Q: What does r2SCAN on HSE06 geometries give for Cu<sub>Ga</sub> in zinc-blende gallium(III) phosphide (space group F-43m, No. 216) (charge -1, spin 1/2, about C1 symmetry, nucleus: P with 4 Ga at 2.36 to 2.38 Å, 5.89 Å from the atom with the most spin, mean of 2 alike) (remark: the isotropic part lacks core polarization)?
A: The isotropic component of the phosphorus-31 hyperfine tensor is 29.1 MHz and the ³¹P dipolar HFC A<sub>dip</sub> (A∥ = A<sub>iso</sub> + 2A_dip) is 10.8 MHz.

Q: What does HSE06 give for P<sub>In</sub> in ZB indium(III) phosphide (charge +1, spin 1/2, about C3v symmetry, nucleus: P with 1 P at 2.28 Å and 3 In at 2.62 to 2.66 Å, 3.98 Å from the atom with the most spin, mean of 3 alike) (remark: its structure isn't quite that of the measured centre; the isotropic part lacks core polarization)?
A: The isotropic component of the phosphorus-31 hyperfine tensor is 84.7 MHz and the ³¹P dipolar HFC A<sub>dip</sub> (A∥ = A<sub>iso</sub> + 2A_dip) is 19.5 MHz.